First-principles data

Sc2Rh6P in No. 225 by r2SCAN meta-GGA -> B0 202 GPa
La2Zn5Pb in No. 63 by r2SCAN meta-GGA -> Zn–Zn nearest-neighbor distance 2.55 Å, Zn–Pb nearest-neighbor distance 2.74 Å, La–Zn nearest-neighbor distance 3.15 Å
ordered MgGa0.5Al1.5 in No. 166 by r2SCAN meta-GGA -> electric field gradient (EFG) Vzz at magnesium nuclei -0.25 ×10²¹ V/m², ηQ(Mg) 0.00, Mg quadrupolar coupling constant CQ (absolute value) 1.20 MHz, maximum magnesium nuclear quadrupole resonance (NQR) frequency 0.360 MHz, electric field gradient (EFG) Vzz at gallium nuclei -2.66 ×10²¹ V/m², ηQ(Ga) 0.00
TlCoPuS3 in No. 11 by HSE06 hybrid DFT -> theoretical band gap Eg 1.5 eV